{"formula": "Cu2NiSn", "sg": "P4/mmm", "case": "uniaxially strained by -4.5% along [110]", "xc": "HSE06", "computed band-gap energy [eV]": 0.00}